First-principles data

At the rev-vdW-DF2 level, HfCp(NMe2)3 adsorbed on bare RuAl(110) (coverage 1.00 per nm², intact) (remark: partly dissociated, with a bond stretched by over 18%; at best metastable, as a reacted form is lower in r2SCAN+rVV10) shows a min. d(Hf–Ru), adsorbate Hf to surface Ru of 2.88 Å.
At the rev-vdW-DF2 level, Hf(OEt)4 adsorbed on bare Ru(0001) (coverage 0.63 per nm², intact) shows a min. d(Hf–Ru), adsorbate Hf to surface Ru of 2.62 Å.
At the rev-vdW-DF2 level, Hf(NMe2)4 adsorbed on bare RuO2(110) (coverage 0.85 per nm², intact) (remark: partly dissociated, with a bond stretched by over 18%; at best metastable, as a reacted form is lower in r2SCAN+rVV10) shows a min. d(Hf–Ru), adsorbate Hf to surface Ru of 2.70 Å.